Simulation summary

Tl2Rh4MgSc (#123)
functional: r2SCAN meta-GGA
crystal density: 11.22 g/cm^3
ΔE vs. competing phases: -11 meV/atom
cohesive energy per atom: 4.44 eV/atom
electronic DOS g(EF): 0.22 per eV per atom

AlZnAu (#216)
functional: r2SCAN meta-GGA
crystal density: 8.85 g/cm^3
ΔE vs. competing phases: 30 meV/atom
cohesive energy per atom: 3.14 eV/atom
electronic DOS g(EF): 0.33 per eV per atom

Be2Pt2Ca (#139)
functional: r2SCAN meta-GGA
crystal density: 9.51 g/cm^3
cohesive energy per atom: 4.96 eV/atom
electronic DOS g(EF): 0.377 per eV per atom

Be2PtSe3 (P42/mmc)
functional: r2SCAN meta-GGA
crystal density: 6.67 g/cm^3
cohesive energy per atom: 4.20 eV/atom

stannite-type copper manganese tin sulfide
functional: r2SCAN+rVV10
crystal density: 4.44 g/cm^3
ΔE vs. competing phases: 10 meV/atom
cohesive energy per atom: 4.04 eV/atom
expt.: density = 4.38 g/cm³ (tetragonal)

ReCoC (P63mc)
functional: r2SCAN meta-GGA
crystal density: 13.53 g/cm^3
ΔE vs. competing phases: 311 meV/atom
cohesive energy per atom: 6.36 eV/atom
electronic DOS g(EF): 0.40 per eV per atom

TiRb2OCl4 (#99)
functional: r2SCAN+rVV10
crystal density: 2.89 g/cm^3
ΔE vs. competing phases: 38 meV/atom
cohesive energy per atom: 4.23 eV/atom

Y4BCF (#166)
functional: r2SCAN meta-GGA
crystal density: 4.73 g/cm^3
ΔE vs. competing phases: 56 meV/atom
cohesive energy per atom: 5.59 eV/atom
electronic DOS g(EF): 0.31 per eV per atom

GaTlS3 (#36)
functional: r2SCAN+rVV10
crystal density: 5.29 g/cm^3
ΔE vs. competing phases: 146 meV/atom
cohesive energy per atom: 3.39 eV/atom

GaNd3O6 (#36)
functional: r2SCAN meta-GGA
crystal density: 6.65 g/cm^3
ΔE vs. competing phases: -21 meV/atom

CaAu2Ge2 (I4/mmm)
functional: r2SCAN meta-GGA
crystal density: 9.41 g/cm^3
ΔE vs. competing phases: 39 meV/atom
cohesive energy per atom: 3.79 eV/atom
electronic DOS g(EF): 0.28 per eV per atom
expt.: density = 9.58 g/cm³ (ThCr2Si2 type, X-ray density, X-ray diffraction)

LaPbTlCl6 (#44)
functional: r2SCAN+rVV10
crystal density: 4.87 g/cm^3
cohesive energy per atom: 3.94 eV/atom